First-principles data

pristine AlN(10-10), surface Al atom (bonded to 3 N, and to Ru of the adsorbate; 0.3 Å above the adsorbate-free surface's top heavy atom) beside intact adsorbed Ru(EtCp)2, adsorbate coverage of 0.59 per nm²
functional: r2SCAN+rVV10
remark: partly dissociated, with a bond stretched by over 18%
minimum Al–N bond length: 1.93 Å
longest Al–N bond length: 1.94 Å
Al–Ru bond length to the adsorbate: 2.63 Å